crystal, symmetry, system, method, remark, result
Al5 Ga2 N7, #12, "(001) surface plane, 12.8-Å-thick slab", DFT-r2SCAN, -, theoretical energy gap 2.17 eV
C1 Nb2 Si1, #194, "(11-20) surface plane, 6.4-Å-thick slab", DFT-r2SCAN, -, surface energy σ 2.49 J m-2
Ag1 Cl6 Fr1 K1 Sc1, #216, -, r2SCANh, -, theoretical energy gap 4.55 eV
Mg2 S2 Te3 Zn3, #160, -, DFT-HSE06, -, theoretical energy gap 1.63 eV
Ga2 Ir2 La1 Sr1, #164, "(11-20) surface plane, 4.3-Å-thick slab", vdW-DF-cx, doubtful, electronic density of states near the Fermi level (within about 0.2 eV) 0.580 states/eV per atom
copper(II) bromide (CuBr2), #12, "nanosheet, 1 layer thick", r2SCAN+rVV10, -, electronic density of states near the Fermi level (within about 0.2 eV) 0.903 states/eV per atom
magnesium acetylide (MgC2), #136, "Pb_Mg center, 1 of 16 replaced", DFT-r2SCAN, -, theoretical largest energy gap near the Fermi level 1.540 eV; theoretical HOMO-LUMO energy gap ΔE_HL 1.540 eV
BiSbTe3, R3m, -, DFT-HSE06, -, theoretical smallest direct gap 0.577 eV